compound & system & theory & net spin on all the C atoms [electrons] & net spin on all the H atoms [electrons] & net spin on all the Mg atoms [electrons] & net spin on all the Si atoms [electrons] \\
\hline
4H-CSi & (Mg_Si–H_i) defect complex, 4H polytype, charge 0, spin 1/2, on the quasi-cubic site of Si, about C1 symmetry & DD-PBE0 on HSE06 geometries & 0.91 & 0.00 & 0.05 & 0.04 \\